Q: What does MACE-MPA-0 (machine-learned potential) give for La3RuAl2O9 (P4/mmm) (remark: without LO-TO splitting)?
A: The top zone-centre optical mode is 756 cm^-1.

Task: estimate the MACE-MPA-0 (machine-learned potential) result for PdNi (#12) (remark: without LO-TO splitting).
Answer: top zone-centre optical mode 239 cm^-1

Task: estimate the r²SCAN result for Sc3AlIn2N6 (#157) (remark: without LO-TO splitting).
Answer: top zone-centre optical mode 658 cm^-1

Task: estimate the PBE+D3(BJ) result for Ga4Te2SeS (#156) (remark: without LO-TO splitting).
Answer: top zone-centre optical mode 294 cm^-1